Calculations on SrCaYBiO6 in #4 with r²SCAN yield a K0 of 131 GPa.
Calculations on InTa7O19 in #188 with r2SCAN+rVV10 yield a K0 of 208 GPa.
With r2SCAN+rVV10, we obtain for Hg3BeS4 in #121 a K0 of 70 GPa.
With r²SCAN, we obtain for PbZrO4 in #88 a K0 of 172 GPa.
With r²SCAN, we obtain for Fe5Co6Al in Immm a K0 of 201 GPa.
With r²SCAN, we obtain for VFeP in #62 a K0 of 226 GPa.
Calculations on orthorhombic perovskite SrPbO3 with r²SCAN yield a K0 of 124 GPa.
Calculations on ordered Sn0.5Ge0.5O2 in #152 with r²SCAN yield a K0 of 25 GPa.
With r2SCAN+rVV10, we obtain for MgPd3As in #62 a K0 of 115 GPa.
Calculations on ABW-type RbAlSiO4 with r2SCAN+rVV10 yield a K0 of 51 GPa.
With r2SCAN+rVV10, we obtain for Ti2NbO6 in #136 a K0 of 233 GPa.
With r²SCAN, we obtain for Mg3Ir2P2 in #12 a K0 of 81 GPa.